Q: What does a fit to the RPA's screening (on r2SCAN's bands) give for LiNbO3-type zinc metatitanate?
A: The inverse screening length μ is 1.47 Å⁻¹.

Q: What does a fit to the RPA's screening (on r2SCAN's bands) give for hexaindium heptasulfide (space group P2$_1$/m)?
A: The inverse screening length μ is 1.23 Å⁻¹.

Task: estimate the a fit to the RPA's screening (on r2SCAN's bands) result for ThSrP$_2$ (space group P6$_3$/mmc).
Answer: inverse screening length μ 1.24 Å⁻¹

Task: estimate the a fit to the RPA's screening (on r2SCAN's bands) result for WYN$_3$ (space group C2/c).
Answer: inverse screening length μ 1.35 Å⁻¹

Task: estimate the a fit to the RPA's screening (on r2SCAN's bands) result for Pb$_3$O$_2$Br$_2$ (space group Pnma).
Answer: inverse screening length μ 1.18 Å⁻¹

Q: What does a fit to the RPA's screening (on r2SCAN's bands) give for Al17O21N3 (space group P1)?
A: The inverse screening length μ is 1.46 Å⁻¹.

Task: estimate the a fit to the RPA's screening (on r2SCAN's bands) result for M'-lutetium tantalate (space group P2/c).
Answer: inverse screening length μ 1.48 Å⁻¹

Task: estimate the a fit to the RPA's screening (on r2SCAN's bands) result for CaLi$_4$P$_2$ (space group R$\bar{3}$m).
Answer: inverse screening length μ 1.17 Å⁻¹

Task: estimate the a fit to the RPA's screening (on r2SCAN's bands) result for B2 magnesium oxide.
Answer: inverse screening length μ 1.46 Å⁻¹

Q: What does a fit to the RPA's screening (on r2SCAN's bands) give for CuGeAsSe (space group Pca2$_1$)?
A: The inverse screening length μ is 1.22 Å⁻¹.

Q: What does a fit to the RPA's screening (on r2SCAN's bands) give for Y$_2$Ba$_2$O$_5$ (space group C2/m)?
A: The inverse screening length μ is 1.36 Å⁻¹.

Q: What does a fit to the RPA's screening (on r2SCAN's bands) give for bixbyite lutetia?
A: The inverse screening length μ is 1.42 Å⁻¹.

Task: estimate the a fit to the RPA's screening (on r2SCAN's bands) result for Sc$_4$YLa$_3$O$_{12}$ (space group Pm).
Answer: inverse screening length μ 1.45 Å⁻¹

Q: What does a fit to the RPA's screening (on r2SCAN's bands) give for Cd$_2$TeSe (space group P$\bar{4}$m2)?
A: The inverse screening length μ is 1.15 Å⁻¹.

Task: estimate the a fit to the RPA's screening (on r2SCAN's bands) result for cadmium tin phosphide chalcopyrite.
Answer: inverse screening length μ 1.20 Å⁻¹

Task: estimate the a fit to the RPA's screening (on r2SCAN's bands) result for Dy$_2$TeS$_2$ (space group Immm).
Answer: inverse screening length μ 1.18 Å⁻¹

Task: estimate the a fit to the RPA's screening (on r2SCAN's bands) result for Al$_3$O$_3$N (space group R$\bar{3}$m).
Answer: inverse screening length μ 1.47 Å⁻¹

Q: What does a fit to the RPA's screening (on r2SCAN's bands) give for Al$_2$C$_3$N$_6$ (space group R$\bar{3}$c)?
A: The inverse screening length μ is 1.39 Å⁻¹.

Task: estimate the a fit to the RPA's screening (on r2SCAN's bands) result for Cd2Zn2TeSe3 (space group C2).
Answer: inverse screening length μ 1.17 Å⁻¹

Task: estimate the a fit to the RPA's screening (on r2SCAN's bands) result for thortveitite-type calcium pyroarsenate.
Answer: inverse screening length μ 1.37 Å⁻¹

Q: What does a fit to the RPA's screening (on r2SCAN's bands) give for LiZnCl3 (space group Cmc21)?
A: The inverse screening length μ is 1.27 Å⁻¹.

Q: What does a fit to the RPA's screening (on r2SCAN's bands) give for PrIO$_5$ (space group C2/c)?
A: The inverse screening length μ is 1.33 Å⁻¹.

Task: estimate the a fit to the RPA's screening (on r2SCAN's bands) result for hexagonal Al$_4$SiC$_4$.
Answer: inverse screening length μ 1.34 Å⁻¹

Q: What does a fit to the RPA's screening (on r2SCAN's bands) give for Be$_2$CaN$_2$ (space group I4/mcm)?
A: The inverse screening length μ is 1.38 Å⁻¹.

Task: estimate the a fit to the RPA's screening (on r2SCAN's bands) result for As$_2$Te$_2$S (space group C2/m).
Answer: inverse screening length μ 1.20 Å⁻¹

Q: What does a fit to the RPA's screening (on r2SCAN's bands) give for gallium antimonide?
A: The inverse screening length μ is 1.16 Å⁻¹.

Q: What does a fit to the RPA's screening (on r2SCAN's bands) give for TaAg$_3$S$_4$ (space group P$\bar{4}$3m)?
A: The inverse screening length μ is 1.20 Å⁻¹.

Q: What does a fit to the RPA's screening (on r2SCAN's bands) give for VLiN$_2$ (space group Pna2$_1$)?
A: The inverse screening length μ is 1.31 Å⁻¹.

Q: What does a fit to the RPA's screening (on r2SCAN's bands) give for NbCuK$_2$Se$_4$ (space group Fddd)?
A: The inverse screening length μ is 1.18 Å⁻¹.

Task: estimate the a fit to the RPA's screening (on r2SCAN's bands) result for TlSe-type thallium indium disulfide (space group I4/mcm).
Answer: inverse screening length μ 1.21 Å⁻¹

Q: What does a fit to the RPA's screening (on r2SCAN's bands) give for VBa$_4$N$_4$ (space group P$\bar{1}$)?
A: The inverse screening length μ is 1.20 Å⁻¹.